Calculated properties

formula; symmetry; system; method; remark; result
NiAl; Pm-3m, #221; O atom adsorption on the (110) surface, vicinal (5 4 -1), unreconstructed, [1-11] step direction, terrace width 10.5 Å, O in the middle of the terrace (2 Al + 1 Ni of the terrace), 9.9 Å of step per O; DFT-PBEsol; not checked against measurements; energy relative to the most stable terrace site 0.03 eV
aminated monoclinic-phase HfO2(001) surface with 3.8 nm⁻² bridging NH2 plus 3.8 nm⁻² bridging OH; -; "band of the bend of NH bonded to two Hf and Si (the higher in wavenumber of 2 such; one mode per cell) at the reacting site after the step N-H* + SiMe3(NMe2) → N-SiMe3* + HNMe2, 1.1 nm² supercell"; r2SCAN+rVV10; "not checked against measurements; the product may have lower forms"; integrated IR absorption intensity per cell, polarised along the surface normal 32 km/mol
zinc-blende GaAs; F-43m; O on As's site next to Si on As's site, charge 0, Cs symmetry, local vibrational mode: the 3rd highest of 6; PBEsol at r2SCAN's lattice; -; harmonic wavenumber for a supercell of 64 lattice sites with single-k-point sampling 386 cm-1
aqueous conversion of [Sn(C2H3O2)(OH)(H2O)2] (seesaw, singlet, ligand bound by 1 carboxyl O) to [Sn(C2H3O2)(OH)(H2O)] (seesaw, singlet, ligand bound by 2 carboxyl O); -; "balanced by liquid water; ligand, in any protonation state: acetate"; ωB97M-V/SMD//B3LYP-D4 with 12 explicit outer waters and a learned potential's vibrations; "not checked against measurements; unsure by about 10 kJ/mol"; standard free energy change ΔG° at 25 °C 11.0 kJ mol⁻¹
m-ZrO2; -; point defect Ir(Zr), charge +3, spin 2, about C1 symmetry, nucleus: O with 1 Ir at 1.94 Å and 3 Zr at 2.31 to 2.76 Å, 1.94 Å from the atom with the most spin; r2SCAN on HSE06 geometries; -; "¹⁷O CQ -3.70 MHz; net spin within the atom's Voronoi cell 0.301 electrons"
amorphous In-Ga-Zn oxide (In:Ga:Zn = 1:2:1); -; "Ga atom (bonded to 4 O; to 5 O without the defect; 2.28 Å from the defect) at an O vacancy (charge +2; the missing O was bonded to 1 In, 2 Ga and 1 Zn; nearest metals In at 2.2 Å, Ga at 2.3 Å, Ga at 2.3 Å, Zn at 2.4 Å and Ga at 3.2 Å)"; DFT-r2SCAN; "such values missed their lab check; a learned potential made the glass; includes a lasting rearrangement of the glass"; "C_Q (e²qQ/h) of ⁷¹Ga -9.9 MHz; quadrupolar asymmetry parameter ηQ 0.75"
GeSe2 glass; -; reaction Se-Se + CH3OH → Se-OCH3 + H-Se of one molecule with one Se-Se bond, at one 2.36 Å bond picked for a low transition state, with the attacked Se bonded to 1 Ge and 1 Se, and the leaving Se to 1 Se and 1 Ge at an angle of 101° to the bond; rev-vdW-DF2 on r2SCAN+rVV10 geometries; "not checked against measurements; a learned potential made the glass"; energy of the unreacted molecule adjacent to the bond vs. the isolated molecule and guest-free glass -0.33 eV
aqueous scission of the hafnium–oxygen bond in HfF3-OHf(OH)3 (a molecular model for HfO2) by HF in the presence of H3O⁺; -; explicit solvation by 3 extra waters, 1 molar etchant in preassociated form, bond from metal to entering group formed first; ωB97M-V/SMD//B3LYP-D4; "this method missed its lab check; includes the metal's uptake of water; the metal may hold too few waters; forms with a further bridge, which can be much lower, were left out"; "Gibbs free energy change at 25 °C from the separated reactants to transition state 1 (Hf-F bond-forming step) -134.1 kJ mol⁻¹; G(intermediate) − G(separated reactants) at 25 °C (bond intact, new non-aqua ligand on the metal) -207.1 kJ mol⁻¹; Gibbs energy of the Hf–O cleavage transition state (TS2) at 25 °C measured from the reactants at infinite separation -162.8 kJ mol⁻¹; Gibbs free energy of the product complex relative to the separated reactants at 25 °C -197.4 kJ mol⁻¹"
free-standing (-111) slab of monoclinic (P21/c) HfO2 with 6 cation layers; -; with 2 H2O taken up on each face, doped with 1 Al for Hf and 1 interstitial H per 44 Å² cell, dopants in the middle layers; r2SCAN+rVV10; not checked against measurements; Al doping energy ΔE with uptake of corundum Al2O3 and H2O and release of m-HfO2 1.076 eV per Al
NiSi; Pnma; Pt-N pair (Pt on Ni's site and N off-centre on a vacant Ni site), MnP type structure, 96-site supercell; DFT-r2SCAN; -; d(Pt–N) in the lowest-energy structure found 3.44 Å
4H-SiC; P6_3mc, #186; (As(Si) + V(Si)) complex, hexagonal and quasi-cubic Si sites, net spin 3 μB at charge 0 and 2 μB at charge -1, metastable configuration at charge -1; DFT-r2SCAN; "the same atoms are lower as another defect; the spin is unsure; such energies were too low in their lab check"; "Eem for electron capture at q = 0 (vertical, if radiative) 0.83 eV; vertical absorption energy for exciting an electron from the defect at charge -1 to the conduction band 1.35 eV; vertical PL energy, valence band hole captured by the defect at q = -1 1.26 eV; vertical photoionisation energy for hole release from charge state 0 1.78 eV"
ZrB2; P6/mmm; Zn on Zr's site; DFT-r2SCAN; -; "Bader charge on Zn 0.84 e; local magnetic moment on Zn 0 Bohr magnetons; relaxation volume -2.6 Å3; nearest Zn–B separation 2.54 Å; nearest Zn–Zr separation 3.13 Å"
CdSe; P63mc; wurtzite structure, in shear on (0001) along [1-100], other stresses relaxed; HSE06 on r2SCAN geometries; on a coarse k-mesh that may miss the band edges; band gap at the r2SCAN maximum stress 1.08 eV
otherwise Cl-terminated Si(001)-(2×1); -; reaction Ga(CH3)3(g) → Ga(CH3)2* + CH3* (dissociative adsorption) at the two atoms of one dimer (bare Si and bare Si), 2.36 nm² surface cell; rev-vdW-DF2//r2SCAN+rVV10; not checked against measurements; "E_ads before reaction (negative = bound) -1.20 eV; E(product) − E(separated reactants) -2.93 eV"
bare In0.5Ga0.5As(110); -; "N atom (in F2N; bonded to 2 F, and to As of the surface) of reacted NF3 (split into F2N (on As) and F (on Ga and In)), coverage 0.69 per nm²"; PBEsol ΔSCF on r2SCAN+rVV10 geometries; "its lab check passed, but had no case like this; the alloy is an ordered stand-in; other products may be lower; less sure, as electrons probably drifted into a level that the hole pulls down"; N 1s binding energy (referenced to the vacuum level of the adsorbate-free surface, calibrated to one measured line) 406.62 eV
H3PO4-mediated hydrolytic Ge–Ge scission of Ge(GeH3)2(OH)-GeH3, a cluster model for germanium, in water; -; 3 extra explicit H2O, [etchant] = 1 M, direct route, no adduct; LC-ωPBE-D3(BJ)/SMD//B3LYP-D4; "this method missed its lab check; ωB97M-V's barriers for Ge and SiGe are far above those from measured etch rates"; "ΔG‡(25 °C, largest rise from reactants or any earlier minimum) 155.4 kJ mol⁻¹; decadic logarithm of the Eyring–Polanyi rate per bond in s⁻¹ at 25 °C with etchant at 1 mol dm⁻³ -14.4"
otherwise H-covered InN(0001); -; reaction GaCl(g) + NH2* → NH(GaHCl)* (insertion in a surface bond) at a surface In atom, H on three top atoms in four, a neighbouring In bears H, 1.30 nm² cell; RPBE//r2SCAN+rVV10; "not checked against measurements; other bonds change too; the surface rearranged as it relaxed"; E(product) − E(separated reactants) -0.13 eV
wurtzite Zn0.67Mg0.33O doped with Ge (4.17% of cation sites), charge-compensated by cation vacancies (4.17% of cation sites); -; stress-free, Zn28Mg16Ge2O48 SQS supercell, one configuration, monodomain; DFT-PBEsol; the same calculation in r2SCAN+rVV10 missed its lab check; "piezoelectric coefficient d33 18.7 pm/V; piezoelectric coefficient d31 -7.7 pm/V; piezoelectric coefficient d15 -10.8 pm/V; substrate-clamped piezoelectric response d33,f along c 10.04 pm/V"
aqueous cleavage of the Ge-Ge bond of GeH2-Ge on an edge of a ten-atom cage cut from germanium and capped with H, as on a (100) face (a cluster model of germanium) by water; -; +3 explicit H2O, pure H2O, direct, no adduct; ωB97M-V/SMD//B3LYP-D4; "this method missed its lab check; no saddle was found, so a constrained structure stands in for it"; Gibbs energy of activation Δ‡G at 25 °C for step 1 (germanium–oxygen bond formation, germanium–germanium bond cleavage and hydrogen transfer) referenced to the separated reactants 164.6 kJ mol⁻¹
bare (0001) β-Si3N4; -; "surface Si atom (bonded to 3 N, and to O of the adsorbate; 0.3 Å below the adsorbate-free surface's top heavy atom) beside intact adsorbed AlMe2(OiPr), adsorbate coverage of 0.67 per nm²"; r2SCAN on r2SCAN+rVV10 geometries; "the surface is metastable, as it has a lower form; at best metastable, as a reacted form is lower"; "Si Bader charge (ground state) 3.08 e; q_Bader(Si) with the core hole (hole charge included) 3.05 e"
formation of CHOH* and O* from HCOOH* on the Ru(0001) slab with Cp preadsorbed at a surface density of 1.3 nm⁻²; -; 1.59 nm² surface supercell; rev-vdW-DF2; "this method missed its lab check on clean surfaces' barriers; any barrier to entering the layer is left out"; ETS relative to the gas-phase reactant -0.04 eV
O vacancy filled by one H in amorphous In-Hf-Zn oxide, In:Hf:Zn atomic ratio 3:1:2; -; charge state +1, H–In bonds 1.98 and 2.24 Å, H–Hf bond 2.28 Å, shortest H–O distance 2.67 Å; DFT-r2SCAN; "a learned potential made the glass; this method's wavenumbers just missed their lab check"; "highest hydrogen mode frequency, harmonic 1140 cm-1; Bader charge of H -0.55 e"
surface reaction AlH2_ads → AlH_ads + H_ads on RuAl(110), Al/Ru termination; -; -; optB88-vdW//rev-vdW-DF2; this method puts whole depositions too far uphill; ΔrE for separately adsorbed species -0.05 eV
amorphous In-Ga-O with In:Ga = 1:1; -; "In atom (neighbours O at 2.05, 2.06 and 2.08 Å; nearest metal In at 3.19 Å; 1.56 Å from the defect) with the most spin in its sphere at an O vacancy with one H 3.4 Å away (charge 0; as H on metal; the missing O was bonded to 3 In and 1 Ga; the metals nearest to the vacant site are In at 1.6 Å, Ga at 2.2 Å, In at 2.3 Å, In at 3.3 Å and Ga at 3.6 Å)"; DFT-r2SCAN; "a learned potential made the glass; this form is never the stable one in HSE06"; "s-like net spin within the atom's PAW radius 0.107 electrons; p-orbital spin population in the atom's PAW sphere 0.094 electrons; d-orbital spin population in the atom's PAW sphere 0.006 electrons"